Compound, Space group, Case, Method, Remark, Result
rhombohedral InGa2AlSb4, "R3m, No. 160", "neutral interstitial aluminum (Al_i), supercell size: 32 atoms, reference: pure elements", DFT-PBEsol, doubtful, defect formation enthalpy ΔHf 1.13 eV
monoclinic CoNiAl2, "P2_1, No. 4", -, EAM (force field), -, isotropic shear modulus μ (Hill approximation) 74.97 GPa; E_Hill 196.9 GPa; Poisson's ratio (Hill) 0.313; longitudinal wave speed cL in a polycrystal 6.732 km s⁻¹; transverse wave speed cT in a polycrystalline solid 3.510 km s⁻¹; elastic Debye temperature θD 515.0 K